DFT results

We ran PET-OMat-S (machine-learned potential) on CoNi3Sc6Zn2 (I4mm) and found that its shear modulus (Hill average) is 39.93 GPa, its Young's modulus (Hill average) is 104.7 GPa, its highest zone-centre vibration of the computed cell is 259.4 cm⁻¹, its energy of mixing from Sc3Co2Zn and Sc3Ni2Zn in the P4/mmm structure is 4.185 meV/atom, its Poisson's ratio (Hill average) is 0.311 and its longitudinal speed of sound in a polycrystal is 5.255 km/s.
When HfO6Pb2Zr (R3) is calculated with hybrid DFT (HSE06), the calculated band gap is 3.94 eV.